Computed values

With DFT (PBEsol), we obtain for LaLuO3 (lanthanum lutetium oxide) in P3m1, no. 156 (+1.5% strain applied along the [11-20] axis) a unit-cell edge length a of 3.727 Å, a c-axis length of 5.871 Å, a density ρ of 8.395 g/cm³, an average nearest-neighbor distance ⟨dNN⟩ of 2.265 Å, a smallest first-neighbour distance of oxygen of 2.142 Å and a maximum first-shell bond length around oxygen of 3.095 Å.
With rev-vdW-DF2, we obtain for GeSb2S4 in R3m, no. 160 (biaxially strained by -1.6% in the (0001) plane) a unit-cell edge length a of 3.801 Å, a c-axis length of 38.43 Å, a density ρ of 4.605 g/cm³, an average nearest-neighbor distance ⟨dNN⟩ of 2.647 Å, a smallest first-neighbour distance of sulfur of 2.508 Å and a maximum first-shell bond length around sulfur of 2.900 Å.
Calculations on Al3B3N4As2 in P3m1 with r2SCAN+rVV10 yield a unit-cell edge length a of 2.950 Å, a c-axis length of 17.95 Å, a density ρ of 3.919 g/cm³, an average nearest-neighbor distance ⟨dNN⟩ of 1.763 Å, a smallest first-neighbour distance of arsenic of 1.943 Å and a maximum first-shell bond length around arsenic of 2.023 Å.
Calculations on Nb4InGaC2 in P-6m2, no. 187 with DFT (r2SCAN) yield a unit-cell edge length a of 3.159 Å, a c-axis length of 14.00 Å, a density ρ of 7.960 g/cm³ and an average nearest-neighbor distance ⟨dNN⟩ of 2.372 Å.